anti-CdCl2-type diyttrium carbide by r2SCAN+rVV10 → resistivity times mean free path along worst axis 64.2 ×10⁻¹⁶ Ω m², spin polarisation of current -13 %
Y3Au4Al4 in Immm by r2SCAN → resistivity times mean free path along worst axis 26.5 ×10⁻¹⁶ Ω m²
ZrZn2Ga in P4/mmm, No. 123 by r2SCAN → resistivity times mean free path along worst axis 18.6 ×10⁻¹⁶ Ω m²
Na3Ag2Sn4 in C2/m, No. 12 by r2SCAN → resistivity times mean free path along worst axis 85.1 ×10⁻¹⁶ Ω m²
CaAu4Al2 in I4/mmm by r2SCAN → resistivity times mean free path along worst axis 18.7 ×10⁻¹⁶ Ω m²
Y2Ir5AlB2 in P4/mbm, No. 127 by r2SCAN → resistivity times mean free path along worst axis 70.2 ×10⁻¹⁶ Ω m²
CaMnRhSi2 in I-4m2, No. 119 by r2SCAN → resistivity times mean free path along worst axis 22.0 ×10⁻¹⁶ Ω m², spin polarisation of current 36 %
Ba2Au4Sn3Bi in P-4m2, No. 115 by r2SCAN → resistivity times mean free path along worst axis 42.5 ×10⁻¹⁶ Ω m²
La3Rh4Bi2Sb2 in P-3m1, No. 164 by r2SCAN → resistivity times mean free path along worst axis 59.4 ×10⁻¹⁶ Ω m²
Sc3Ni2Ge4 in C2/m, No. 12 by r2SCAN → resistivity times mean free path along worst axis 49.5 ×10⁻¹⁶ Ω m²
Mg2Ni4C in I41/amd by r2SCAN → resistivity times mean free path along worst axis 47.4 ×10⁻¹⁶ Ω m²
Y2Ir2Zn15 in R-3m by r2SCAN → resistivity times mean free path along worst axis 24.4 ×10⁻¹⁶ Ω m²
K4Ag3Br10 in I4/mmm, No. 139 by r2SCAN+rVV10 → resistivity times mean free path along worst axis 870 ×10⁻¹⁶ Ω m²
CaAuIn in Pnma, No. 62 by r2SCAN → resistivity times mean free path along worst axis 31.8 ×10⁻¹⁶ Ω m²
Mg2Pd5Bi in Pbam, No. 55 by r2SCAN → resistivity times mean free path along worst axis 24.1 ×10⁻¹⁶ Ω m²
LaIrPt in P-6m2, No. 187 by r2SCAN → resistivity times mean free path along worst axis 97.6 ×10⁻¹⁶ Ω m²
Y2Ni5Ga4 in Fmmm, No. 69 by r2SCAN → resistivity times mean free path along worst axis 21.1 ×10⁻¹⁶ Ω m², spin polarisation of current 1 %
CaSc2In9 in P4/mmm by r2SCAN → resistivity times mean free path along worst axis 13.1 ×10⁻¹⁶ Ω m²
La2Au4Al3 in Cmce by r2SCAN → resistivity times mean free path along worst axis 27.1 ×10⁻¹⁶ Ω m²
Hf2MoB2 in Immm, No. 71 by r2SCAN → resistivity times mean free path along worst axis 13.7 ×10⁻¹⁶ Ω m²
Sc3Co2NiSn3 in P-62m, No. 189 by r2SCAN → resistivity times mean free path along worst axis 41.8 ×10⁻¹⁶ Ω m²
Ba6SnO2 in C2/m, No. 12 by r2SCAN+rVV10 → resistivity times mean free path along worst axis 153 ×10⁻¹⁶ Ω m², spin polarisation of current 26 %
GaAl in P-1, No. 2 by r2SCAN → resistivity times mean free path along worst axis 6.25 ×10⁻¹⁶ Ω m²
Hf3VP4 in P3m1, No. 156 by r2SCAN → resistivity times mean free path along worst axis 70.6 ×10⁻¹⁶ Ω m²
LiTlTeSe3 in Cmcm, No. 63 by r2SCAN+rVV10 → resistivity times mean free path along worst axis 185 ×10⁻¹⁶ Ω m²
Yb2Co2SiC in Immm, No. 71 by r2SCAN → resistivity times mean free path along worst axis 69.0 ×10⁻¹⁶ Ω m²
NiCrTe4 in C2/m by r2SCAN+rVV10 → resistivity times mean free path along worst axis 45.7 ×10⁻¹⁶ Ω m²
Mg2NiCu in P4/mmm by r2SCAN → resistivity times mean free path along worst axis 10.9 ×10⁻¹⁶ Ω m²
Ca3Ag9In2 in Immm, No. 71 by r2SCAN → resistivity times mean free path along worst axis 25.2 ×10⁻¹⁶ Ω m²
YMgPd in P-62m, No. 189 by r2SCAN → resistivity times mean free path along worst axis 25.4 ×10⁻¹⁶ Ω m²
CaSc5Al3 in P63/mcm, No. 193 by r2SCAN → resistivity times mean free path along worst axis 48.0 ×10⁻¹⁶ Ω m², spin polarisation of current 19 %
Nd2Zn17 in R-3m, No. 166 by r2SCAN → resistivity times mean free path along worst axis 21.9 ×10⁻¹⁶ Ω m²